Calculated properties

dissociation of MoCl4(NH2) into MoCl3(NH2) and Cl in the gas phase | B2GP-PLYP-D3(BJ)//ωB97X-D3(BJ) (remark: not checked against measurements) | BDE at 0 K: 2.64 eV
substrate-free ultrathin film of anatase-type TiO2 (parent space group I41/amd, (110) orientation, 18 cation layers), zero adsorbate coverage | r2SCAN+rVV10 (remark: not checked against measurements) | average bond length d_avg in cation layer 1 from the surface (mean of both sides of the slab): 1.812 Å | average bond length d_avg in cation layer 2 from the surface (mean of both sides of the slab): 1.958 Å | average bond length d_avg in cation layer 3 from the surface (mean of both sides of the slab): 1.930 Å | average bond length d_avg in cation layer 4 from the surface (mean of both sides of the slab): 1.951 Å | average bond length d_avg in cation layer 5 from the surface (mean of both sides of the slab): 1.941 Å | average bond length d_avg in cation layer 6 from the surface (mean of both sides of the slab): 1.947 Å
gas-phase dissociation SiMeF2 → SiF2 + CH3 | CCSD(T)//ωB97X-D3(BJ) (remark: not checked against measurements) | BDE at 0 K: 1.75 eV
Si(100)(2×1)-F, one F atop each dimer atom, etch step (*Si)GeF3 + HF(g) → *SiH + GeF4(g) (HF breaking the last Ge-Si back bond; once the site has reacted with 2 F2; Ge in place of the reacting Si atom), 1.18 nm² slab cell | ωB97M-V//r2SCAN+rVV10 with a CCSD(T) cluster correction (remark: r2SCAN+rVV10 missed its lab check on barriers) | activation energy from the adsorbed state: 2.46 eV | transition-state energy relative to the separated reactants: 2.12 eV | reverse activation barrier relative to the adsorbed products: 2.56 eV | Ea,overall (largest rise from any state to a later one, incl. desorption): 2.46 eV
amorphous oxide with a metal composition of In:Ga:Zn = 4:1:1, In atom (with a share of the trapped electrons; neighbours O at 2.16, 2.23, 2.37 and 2.38 Å; nearest metal In at 2.97 Å; 3.39 Å from the defect) at interstitial H (charge -1; as a hydroxyl; nearest metals In at 2.4 Å, Zn at 2.6 Å, In at 2.8 Å, In at 2.8 Å and In at 3.1 Å) | r²SCAN (remark: a learned potential made the glass; metals trap two of the electrons, and in HSE06 such forms are almost never as stable as charge +1; includes a lasting rearrangement of the glass) | change in s-orbital occupation in the atomic sphere relative to the same atom in the defect-free structure: 0.17
e + Si(OSiH3) → Si+ + SiH3O- + e (ion-pair production, gas phase) | r2SCAN-D4//ωB97X-D3(BJ) (remark: not checked against measurements) | thermochemical threshold Eth(0 K): 10.24 eV
Ruddlesden-Popper Sr3Ti2O7 with 2 Al for Ti and 1 O vacancy in 2 formula units, lowest arrangement found, stress-free, space group Cmmm, the ideal Ruddlesden-Popper cell's axes a ≤ b | GGA-PBEsol (remark: the same calculation in r2SCAN+rVV10 missed its lab check) | ω_soft (E ∥ a): 174 cm^-1 | soft TO mode frequency for E ∥ b: 174 cm^-1 | frequency of the soft mode polarized along c: 193 cm^-1 | soft-mode share of the a-axis lattice permittivity: 0.12 | relative contribution of the soft mode to the lattice dielectric constant along b: 0.12 | c-axis soft-mode contribution normalized to the c-axis ionic dielectric constant: 0.41
interfacial H in the Mo(110)/Si3N4(0001) coincidence interface (beta polymorph of Si3N4), interfacial solute density of one atom per 1.05 nm², 15:2 surface cells in coincidence at 19.5°, Si3N4 side strained by 3.6% and 1.5% | r²SCAN (remark: this method missed its lab check; an idealized interface, with no sites tried inside the Si3N4; the fracture surfaces are metastable; may not be fully relaxed; includes a transfer of charge that parted faces wouldn't have) | Rice-Wang change in work of separation per solute atom, solute on the Si3N4 fracture surface (negative if embrittling): -1.19 eV | change in work of separation per unit area, solute on the Si3N4 fracture surface: -0.18 J m-2
low quartz (O2Si), Cu substitutional on Si, -1 charge state, S = 1, near-C2 symmetry | r2SCAN on HSE06 geometries | net spin magnetization summed over all Cu sites: 1.08 electrons | net spin magnetization summed over all O sites: 0.89 electrons | net spin magnetization summed over all Si sites: 0.03 electrons
reaction Al(C2H5)3(g) + Co(CO)3(NO)(g) → CoAl(s) + 3 C2H4(g) + 3 CO(g) + 3/2 H2(g) + NO(g) | optB88-vdW//rev-vdW-DF2 (remark: this method missed its lab check, putting depositions too far uphill) | ΔE_elec of reaction: 5.28 eV | reaction free energy at 200 °C with each gas at 1 bar: 0.60 eV | reaction free energy at 300 °C with each gas at 1 bar: -0.25 eV | reaction free energy at 400 °C with each gas at 1 bar: -1.09 eV
MoOBr4* decomposition to MoOBr3* + Br* over Mo/N-terminated β-Mo2N(001) | r2SCAN+rVV10//rev-vdW-DF2 (remark: this method puts whole depositions too far uphill) | reaction energy with each species adsorbed separately: -1.19 eV
reaction AlH2(Cp)* → AlH2* + (Cp)* on Al-terminated θ-CuAl2(001) | rev-vdW-DF2 | Al-C bond length in the transition state (breaking bond): 3.00 Å | imaginary frequency of the transition state (magnitude, rigid slab): 76 cm^-1 | total net Bader charge of the adsorbed species in the TS geometry: -2.48 e | ΔZPE‡ (forward): -0.07 eV
the reaction SiH2Br* → SiH2* + Br* on Si-terminated TaSi2(10-12) | harmonic transition-state theory on rev-vdW-DF2 (remark: this method missed its lab check on barriers) | log₁₀ of the forward rate constant kf (s⁻¹) at 200 °C: 10.7 | log₁₀ of the forward rate constant kf (s⁻¹) at 300 °C: 11.1 | log₁₀ of the forward rate constant kf (s⁻¹) at 400 °C: 11.3 | log10 of the reverse reaction rate per site in s⁻¹ at unit coverages and 300 °C: 6.6
zinc blende GaP (F-43m, #216), Zn substitutional on Ga next to an O substitutional on P, spin-polarized, total moment 1 μB at charge state -1 and 0 μB at charge state -2 | HSE06 + one-dimensional multiphonon theory (remark: one charge is never the lowest (negative U); the pair isn't bound at some charges; one vibration describes it poorly; depends on where the coupling is taken; such values missed their lab check badly, and real capture can be far faster) | σn(T = 300 K) for direct multiphonon capture of an electron at a defect of charge -1: 9.4e-16 cm² | σn(T = 150 K) for direct multiphonon capture of an electron at a defect of charge -1: 1.5e-16 cm² | σn(T = 450 K) for direct multiphonon capture of an electron at a defect of charge -1: 1.8e-15 cm² | Cn (300 K, direct multiphonon capture, defect charge q = -1 before capture): 1.8e-08 cm³/s | Ea of the electron capture cross section around 300 K, defect initially in charge state -1: 0.05 eV
one Zr atom on free-standing graphene with a divacancy, where it lands | r2SCAN+rVV10 (remark: this method missed its lab check) | normal distance to the central plane of the 2D layer: 1.11 Å
gas-phase formation of SiHCl(CH3)2 and AlH2(CH3) from SiCl(CH3)3 and AlH3 via ligand exchange | r2SCAN-D4//ωB97X-D3(BJ) (remark: not checked against measurements) | enthalpy change of the reaction at 298 K: 6.4 kJ/mol